{"compound": "La6GeTe3S2", "space_group": "C2/m", "system": "(010) surface, 12.9 Å film", "method": "r2SCAN+D3(BJ)-ATM+SOC", "calculated VBM–CBM gap [eV]": 0.0}
{"compound": "Pb4SnS2Se3", "space_group": "Cm", "method": "hybrid DFT (HSE06)", "calculated VBM–CBM gap [eV]": 0.6}
{"compound": "CaZnPH", "space_group": "P6_3mc", "method": "r2SCAN+rVV10", "calculated VBM–CBM gap [eV]": 1.2}
{"compound": "Sc6Sn2O", "system": "film with its surfaces parallel to the (0001) planes, around 10 Å in thickness, indices relative to the ordered structure's axes, outermost Sc exchanged for Y", "method": "HSE12s", "calculated VBM–CBM gap [eV]": 0.0}
{"compound": "Ta3NbV(100)", "space_group": "C2/m", "system": "19.8 Å thick", "method": "DFT (PBEsol)", "calculated VBM–CBM gap [eV]": 0.0}
{"compound": "AgC2S2O6F6", "space_group": "P-1", "system": "2D sheet, 2-layer", "method": "HSE06+D3(BJ)", "calculated VBM–CBM gap [eV]": 0.0}
{"compound": "RbKSc2As2O(100)", "space_group": "I4mm", "system": "4.3 Å thick", "method": "hybrid DFT (HSE06)", "calculated VBM–CBM gap [eV]": 1.2}
{"compound": "Ga5N2P2Sb(11-20)", "space_group": "R3m", "system": "5.5 Å thick", "method": "hybrid DFT (HSE06)", "calculated VBM–CBM gap [eV]": 0.7}
{"compound": "Cs2BiF6(10-10)", "space_group": "P-3m1", "system": "22.4 Å thick", "method": "HISS", "calculated VBM–CBM gap [eV]": 0.0}
{"compound": "Hf2SnSSe5", "space_group": "Cm", "system": "sheet, 1 layer", "method": "HSE06+D3", "calculated VBM–CBM gap [eV]": 1.0}
{"compound": "LiScSi2O6(001)", "space_group": "C2/c", "system": "5.0 Å thick", "method": "hybrid DFT (HSE06)", "calculated VBM–CBM gap [eV]": 4.8}
{"compound": "PdNiIn3(10-10)", "space_group": "P-3m1", "system": "3.8 Å thick", "method": "HSEsol", "calculated VBM–CBM gap [eV]": 0.0}